DFT results

TlBaNpCl6 in P-31c / r²SCAN+U / atomic volume 36 Å^3/atom
Y2Pt9Zn in P4/mmm / r2SCAN meta-GGA / nearest-neighbour Pt–Pt distance 2.73 Å / closest Pt–Zn contact distance 2.73 Å / closest Y–Pt contact distance 2.87 Å
Ag3GeSe2S2 in C2 / r2SCAN meta-GGA / E_form -0.2 eV/atom
Rb2Pa2Te5 in Cmce / r²SCAN+rVV10 / closest Pa–Te contact distance 3.13 Å / closest Rb–Te contact distance 3.62 Å
BaWN3 in C2/m / r2SCAN meta-GGA / single-crystal elastic constant C46 15.6 GPa
KBaHg4 in Imm2 / r2SCAN meta-GGA / λ_dip (reflectance) 520 nm / reflectivity at the bottom of the spectral dip 44 %
Tm5Si2Sb2 in Cmce / r2SCAN meta-GGA / imaginary dielectric function ε2 (interband only) at 3 eV 10 / imaginary dielectric function ε2 (interband only) at 5 eV 11
Mg3Sb2 in Fdd2 / r²SCAN+rVV10 / EFG Vzz (Sb) 7.16 ×10²¹ V/m² / Sb-site field-gradient asymmetry parameter 0.38 / Sb quadrupolar coupling constant CQ (absolute value) 94.1 MHz / highest nuclear quadrupole resonance frequency of antimony 27.5 MHz